Crystal, Symmetry, Case, Method, Remark, Magnetic moment [μB per atom]
Mn2Fe3Co2, C2/m, -, HSE06, -, 2.85
GdPd2Si, Pnma, -, PBEsol, -, 1.78
ScHfIrCo, F-43m, -, r2SCAN+SOC, -, 0.26
Dy2O2S (dysprosium oxysulfide), P-3m1, -, PBEsol, -, 2.00
CoNiGe, -, "slab cut parallel to the (10-10) plane, slab thickness of about 11 Å, indexed in the ordered cell, Co atoms nearest the surface replaced with Pt", HSE06, -, 0.40
CrTaC2(110) surface, P4/mmm, 6.5 Å thick layer, r2SCAN+SOC, doubtful, 0.57
VGeO4, I4_1md, -, LDA, -, 0.17
Co3AuSn2, -, "slab cut parallel to the (10-10) plane, slab thickness of about 11 Å, indexed in the ordered cell, Sn atoms nearest the surface replaced with Bi", HSE06, -, 0.83
NiGaO3, -, "(001) film, about 9 Å thick ({0001} on the underlying hexagonal axes)", SCAN+rVV10, -, 0.20
Ir3Co, P-6m2, -, r2SCAN, -, 0.65
Nb2Pt, -, "(101) film, about 12 Å thick, with V for the outermost Nb", HSE06, -, 0.20
V4SeS7, P3m1, -, HSE06+D3(BJ), -, 0.33